When LiCr4Se5 [I4/m, no. 87] is calculated with r2SCAN+rVV10, the volume per atom is 18.5 Å3/atom. We ran r2SCAN+U on MnTi2GeO6 [P-31m, no. 162] and found that its volume per atom is 12.5 Å3/atom.